Benchmark for ThIrGa (P-62m)

Lattice constant c: calculated: r2SCAN 4.088 Å | measured: 4.074 Å (Fe2P type, along c)
Lattice constant a: calculated: r2SCAN 7.227 Å | measured: 7.218 Å (Fe2P type, along a)